hybrid DFT (HSE06) run on C (Fd3̄m, #227), Si interstitial (Siᵢ), in the lowest-lying minimum on its diffusion path (remark: the same calculation in r2SCAN missed its lab check) finished: defect relaxation volume for q = 0 = 19.0 Å³
DD-r2SCAN run on zircon (ZrSiO₄), Al substituting for Si (AlSi), lowest-energy structure taken separately for each charge (remark: not checked against measurements) finished: V_rel (q = -1, E_F = VBM) = 5.0 Å³, charge-state -1 relaxation volume, Fermi level pinned to the conduction band edge = 0.7 Å³, biaxial strain coefficient of the formation energy ((001) plane, tensile strain positive) in charge state -1, Fermi energy at the valence-band maximum = -30 meV/%, formation energy strain slope, uniaxial tension ∥ [100], q = -1, E_F − E_VBM = 0 = -14 meV/%